With r²SCAN, we obtain for a substitutional B impurity at the Si site adjacent to a C vacancy defect in 4H-silicon carbide (P6₃mc) (4H polytype, charge +1, on the C site with 4 Si at 1.88 to 1.90 Å and the Si site with 4 C at 1.89 to 1.90 Å) (remark: such values missed their lab check) a C 1s core-electron binding energy shift ΔCEBE referenced to defect-free bulk (initial-state model, mean of 3 atoms at a distance of 2.1 Å from the defect centre) of 0.51 eV and a C 1s core-electron binding energy shift ΔCEBE referenced to defect-free bulk (initial-state model, mean of 6 atoms at a distance of 3.3 Å from the defect centre) of 0.66 eV.